Computed values

## an isolated pair of neutral Sr and I atoms, lowest electronic state found, relative to the separate atoms
scalar-relativistic ωB97M-V results
remark: not checked against measurements
interaction energy ΔE_int at 0.8 Å: 615.2 eV
interaction energy ΔE_int at 0.9 Å: 391.9 eV
interaction energy ΔE_int at 1 Å: 261.8 eV
interaction energy ΔE_int at 1.1 Å: 180.6 eV
interaction energy ΔE_int at 1.2 Å: 126.5 eV
interaction energy ΔE_int at 1.3 Å: 89.32 eV

## clean (100)-oriented TiN surface, (2,4-dimethylpentadienyl)(ethylcyclopentadienyl)ruthenium adsorbed on a full inhibitor layer of ethanol (bound by EtOH → C2H5O* + ½ H2; 6.7 per nm²), supercell area of 1.78 nm²
r2SCAN+rVV10 results
remark: not checked against measurements
non-dissociative adsorption energy (negative if bound): -0.55 eV

## amorphous Ga-Zn-O with Ga:Zn = 1:2, Zn atom (neighbours O at 1.86, 1.92 and 1.95 Å; nearest metal Zn at 2.73 Å; 2.51 Å from the defect) at an O vacancy (charge +2; the missing O was bonded to 4 Zn; nearest metals Zn at 2.1 Å, Zn at 2.4 Å, Zn at 2.5 Å, Zn at 2.9 Å and Ga at 3.0 Å)
LAK on r2SCAN geometries results
remark: such values missed their lab check; a learned potential made the glass; includes a lasting rearrangement of the glass
nuclear quadrupole coupling constant C_Q of ⁶⁷Zn: 48.3 MHz
electric field gradient asymmetry parameter: 0.43

## 2H-WS2 (P63/mmc) substitutionally doped with niobium to 7.7×10²⁰ cm⁻³ (4.17% of the tungsten sites), undoped r2SCAN+rVV10 cell shape and volume, layered bulk with periodically placed neutral dopants
r2SCAN on r2SCAN+rVV10 geometries results
remark: the same calculation in HSE06 missed its lab check
effect of spin-orbit interaction on the optical effective mass m*_opt (pure host, rigid bands, equal hole count): 0.0 %

## CoCp(CO)2 adsorbed on bare Ni(111), undissociated, 1.20 molecules/nm²
vdW-DF2 results
closest bonding distance of adsorbate C to surface Ni: 1.90 Å

## the gas-phase silylation CoCp(CO)2 + SiH4 → Co(SiH3)(CO)2 + CpH
PW6B95-D3(BJ)//ωB97X-D3(BJ) results
remark: not checked against measurements; a ground state's spin is unsure
ΔHr(T = 298 K): 184.4 kJ/mol

## perovskite-phase SrTiO3 with Ca occupying 4 of the Sr sites in 8 formula units, one quasi-random cell, (001) film at +2% biaxial strain, space group Pm, pseudocubic axes a ≤ b, single domain at 0 K and fixed strain
DFT-PBEsol results
remark: the same calculation in r2SCAN+rVV10 missed its lab check; the perovskite cell's tilts and polarity may come from its cation order; for one orientation of the dopants; the cell is polar, so this may be a frozen ferroelectric's response; omits the quantum motion that keeps real SrTiO3 non-polar
minimum principal static relative permittivity: 29.1
second-largest eigenvalue of the total (electronic + ionic) dielectric tensor: 64.0
static dielectric constant κ along the highest-permittivity principal axis: 73.1

## gas-phase reaction SeH(NEtMe) → Se + HNEtMe
PBE0-D3(BJ) results
remark: not checked against measurements
298 K reaction enthalpy: 130.3 kJ/mol
entropy change of the reaction at 298 K and 1 bar: 131 J/(mol K)

## freestanding (10-10)-oriented film of wurtzite ZnO (P63mc, 6 cation layers thick), (2×1) surface cell of 34 Å², 1 H2O adsorbed per side
PBEsol on r2SCAN+rVV10 geometries results
remark: not checked against measurements; sensitive to the arrangement of H
magnitude of the vacuum potential step across the slab: 0.01 eV

## CCHCHCCHCC/Ru(10-15)
RPBE//rev-vdW-DF2 results
remark: the same calculation in rev-vdW-DF2 missed its lab check
formation energy relative to CH4(g) and H2(g): 8.79 eV

## Ti3SiC2 (space group P63/mmc), neutral Si vacancy
RPBE on r2SCAN geometries results
remark: not checked against measurements
formation energy with μ_Si = E_bulk(Si): 1.96 eV

## polar orthorhombic (Pca21) HfO2 with Al on 6.25% of the cation sites and compensating vacancies on 1.56% of the O sites, (111) film at -1% biaxial strain, one quasi-random Hf30Al2O63 cell, uniform polarization reversal through the tetragonal structure
r2SCAN+rVV10 results
remark: not checked against measurements; the tetragonal structure is distorted
ferroelectric switching barrier: 48.3 meV per formula unit
energy of the switched state relative to the initial state, with the dopant sites unchanged: 35.3 meV per formula unit
Ps along c (ΔP/2): 45.1 μC cm⁻²
spontaneous polarisation normal to the film surface, Ps,⊥: 26.7 μC cm⁻²

## decomposition of surface-bound HCHO to surface-bound HCO and hydrogen adatom on Rh(211)
harmonic transition-state theory on RPBE//rev-vdW-DF2 results
log10 of the forward rate constant in s⁻¹ at 200 °C: 11.5
log10 of the forward rate constant in s⁻¹ at 300 °C: 11.8
log10 of the forward rate constant in s⁻¹ at 400 °C: 12.0
log10 of the backward rate constant in site⁻¹ s⁻¹ at 300 °C and unit coverages: 10.5
log10 γ at 300 °C, γ = reaction probability per gas-surface collision: 0.0

## (2,4-dimethylpentadienyl)(ethylcyclopentadienyl)ruthenium adsorbed on β-Si3N4(0001) with 6.0 F and 6.0 NH per nm², undissociated, 0.67 molecules/nm²
r2SCAN+rVV10 results
deformation energy of the substrate: 0.01 eV
adsorbate distortion energy: 0.05 eV
interaction energy of adsorbate and substrate frozen in their adsorbed geometries: -0.72 eV
adsorption energy contribution from nonlocal vdW correlation: -0.54 eV

## second transition state in the aqueous cleavage of the Ge-Ge bond of Ge(GeH3)(OH)2-GeH3 (a cluster model of germanium) by NH2O⁻, 3 further explicit waters, etchant at 1 mol/L, associative path; at this point: Ge-Ge breaks
ωB97M-V/SMD//B3LYP-D4 results
Ge–Ge(leaving group) Wiberg bond index: 0.17
IAO partial charge of the central Ge: 1.28 e
net atomic charge of the leaving Ge from IAO population analysis: -0.38 e

## amorphous InGaZnO4, O atom (of a hydroxyl; neighbours In at 2.15 Å (which has 6 O), Zn at 2.25 Å (5 O), In at 2.31 Å (6 O); H at 0.975 Å; 0.97 Å from the defect) at interstitial H (charge -1; as a hydroxyl; nearest metals Ga at 2.7 Å, In at 2.8 Å, In at 2.8 Å, Zn at 2.9 Å and In at 2.9 Å)
LAK on r2SCAN geometries results
remark: such values missed their lab check; a learned potential made the glass; it may ionize in a larger cell; metals trap two of the electrons, and in HSE06 such forms are almost never as stable as charge +1
NQCC C_Q for ¹⁷O: -5.92 MHz
electric field gradient asymmetry parameter: 0.48

## gaseous FeCp(OH)⁺, quartet, cation of: (cyclopentadienyl)(hydroxo)iron
ωB97M-V//ωB97X-D3(BJ) results
remark: a ground state's spin is unsure; spin-contaminated
E(sextet) − E(quartet): 0.15 eV
change in electronic energy from quartet to doublet: 0.16 eV

## H2S on AlN(0001) carrying F at a 3:4 ratio to the top Al atoms, undissociated, 1.00 molecules/nm²
r2SCAN+rVV10 results
remark: the slab has an unscreened polarization field; a bond of the surface opens
closest bonding distance of adsorbate S to surface Al: 2.38 Å
length of the shortest S-H···F H-bond, measured from the adsorbate H atom to the acceptor: 1.94 Å
largest change in S–H bond distance upon adsorption: 0.018 Å

## isolated neutral Na–La diatomic system, state: lowest found, energy reference: free atoms
scalar-relativistic PBE0 results
remark: not checked against measurements
interaction energy ΔE_int at 0.2 Å: 10772.1 eV
interaction energy ΔE_int at 0.25 Å: 6637.0 eV
interaction energy ΔE_int at 0.3 Å: 4406.0 eV
interaction energy ΔE_int at 0.35 Å: 3039.9 eV
interaction energy ΔE_int at 0.4 Å: 2136.1 eV
interaction energy ΔE_int at 0.45 Å: 1540.2 eV

## (001)-oriented SrTiO3/LaAlO3 perovskite superlattice, (m, n) = (1, 1) cation layers, stress σ = 0, space group P4bm
DFT-PBEsol results
remark: not checked against measurements
lowest non-acoustic phonon frequency at the gamma point (40-atom cell, LO-TO splitting omitted): 66 1/cm
highest optic-mode wavenumber at the Brillouin-zone centre (cell of 40 atoms, LO–TO splitting omitted): 797 1/cm

## electron-attachment-induced fragmentation of vapor-phase CCl2Br into CCl2⁻ and neutral Br
ωB97M-V//ωB97X-D3(BJ) results
remark: not checked against measurements
thermodynamic energy threshold E_thr at 0 K: 0.59 eV

## bare tungsten(110), reaction HfCp(NMe2)3 → Hf(C5H5)(NMe2)2* + NMe2* (HfCp(NMe2)3 = (cyclopentadienyl)tris(dimethylamido)hafnium) at a full inhibitor layer of 1-hexyne (bound by BuCCH → C6H9* + ½ H2; 5.4 per nm²), less one molecule per cell,, at a gas pressure of 10 Pa, in a 1.48 nm² simulation cell
transition-state theory on optB88-vdW//r2SCAN+rVV10 results
remark: not checked against measurements; from a constrained structure, not a true saddle; with estimated vibrations
decadic logarithm of the rate coefficient in s⁻¹ for reaction out of the adsorbed state at 250 °C: -49.6

## elementary step Al(CH3CH(CH3)O)I* → AlI* + CH3CH(CH3)O* over γ-TiAl(110) with Al termination
RPBE//rev-vdW-DF2 results
remark: this method puts whole depositions too far uphill
energy of reaction with all species adsorbed separately: 0.34 eV

## diamond cubic Si, single vacancy (Vac_Si), charge +1, spin 1/2, about D2d symmetry, nucleus: Si with 4 Si at 2.35 to 2.37 Å, 5.96 Å from the atom with the most spin, mean of 8 alike
r2SCAN on HSE06 geometries results
remark: the ground state is unsure; may not be the lowest state of this charge; not fully relaxed; not the lowest state that a search found; rough, as it's sensitive to the k-mesh; the isotropic part lacks core polarization
²⁹Si isotropic hyperfine coupling constant: -4.54 MHz
axial spin-dipolar term b of the ²⁹Si A-tensor (A∥ = a_iso + 2b): -1.05 MHz

## Zr5Ir3 (space group P63/mcm, no. 193), structure optimized with r2SCAN
r2SCAN + SOC + Boltzmann transport with a constant mean free path results
remark: the same calculation in r2SCAN missed its lab check; so anisotropic that a polycrystal's value can lie far from the mean
apparent carrier concentration from the magnitude of the mean Hall coefficient at 295 K: 0.834 ×10²² cm⁻³
Hall mobility per nm of mean free path at 295 K: 3.18 cm2/V·s

## *MoOCl → *MoCl + *O on Mo5Si3(110) (Si-terminated)
rev-vdW-DF2 results
remark: this method puts whole depositions too far uphill
energy of reaction with all species adsorbed separately: -0.28 eV

## In-Ga-Zn oxide (amorphous, 4:2:3 metal atomic ratio), O atom (neighbours Ga at 1.83 Å (which has 3 O), In at 2.11 Å (6 O), In at 2.14 Å (4 O); 2.7 Å from the defect) at an O vacancy holding one H (charge 0; as H on metal; the missing O was bonded to 1 In, 1 Ga and 2 Zn; nearest metals In at 1.7 Å, In at 2.2 Å, In at 2.3 Å, Zn at 2.9 Å and Ga at 3.4 Å)
HSE06 on r2SCAN geometries results
remark: a learned potential made the glass; this form is never the stable one in HSE06
s-orbital spin population in the atom's PAW sphere: 0.004 electrons
p-orbital spin population in the atom's PAW sphere: 0.036 electrons

## the reaction SiCl2CH3* → SiClCH3* + Cl* on Co(0001)
optB88-vdW//rev-vdW-DF2 results
remark: the same calculation in rev-vdW-DF2 missed its lab check
transition-state energy relative to the adsorbed reactant: 0.06 eV

## H interstitial in amorphous Ga-Zn-O (Ga:Zn = 1:1), H bound to a pair of Zn atoms at distances of 1.60 and 1.67 Å, q = -1, no O closer to H than the one at 2.65 Å
DFT-r2SCAN results
remark: a learned potential made the glass; this method's wavenumbers just missed their lab check
highest harmonic vibrational frequency of H: 1685 1/cm
Bader charge of the hydrogen atom: -0.40 e

## gaseous CBrI3⁻, doublet, anion of: bromotriiodomethane
ωB97X-D3(BJ) results
max. bond angle I-C-I: 110 deg

## In-Ga-Zn oxide (amorphous, 5:1:3 metal atomic ratio), O atom (neighbours In at 2.12 Å (which has 5 O), In at 2.13 Å (5 O), In at 2.17 Å (5 O); 2.41 Å from the defect) at an O vacancy (charge +1; the missing O was bonded to 3 In and 1 Zn; nearest metals Zn at 1.9 Å, In at 2.1 Å, In at 2.2 Å, In at 2.8 Å and Zn at 3.0 Å)
LAK on r2SCAN geometries results
remark: a learned potential made the glass; it may ionize in a larger cell; this form is never the stable one in HSE06
s-orbital spin population in the atom's PAW sphere: 0.007 electrons
p-orbital spin population in the atom's PAW sphere: 0.037 electrons

## the gas-phase dissociation CH2FCF2 → C2HF3 + H, parent molecule: 1,1,2-trifluoroethyl radical
PBE0-D3(BJ)//ωB97X-D3(BJ) results
remark: not checked against measurements
ΔE_diss(0 K): 1.88 eV